DFT results

Within PBEsol ΔSCF on r2SCAN+rVV10 geometries, a surface Zr atom (bonded to 6 O, and to N of the adsorbate; 1.4 Å below the adsorbate-free surface's top heavy atom) beside intact adsorbed Hf(NMe2)4 on hydroxylated m-ZrO2(-111) slab with 4.5 bridge-bonded OH per nm² of surface (surface concentration Γ = 0.75 nm⁻²) (remark: its lab check passed, but had no case like this; its calibration, in a metal, may not carry over; a bond of the surface opens; less sure for a transition metal in a compound) is found to have a Zr 3d5/2 core-level binding energy (CLBE, from the surface's pre-adsorption vacuum level, aligned to one measured peak) of 185.70 eV.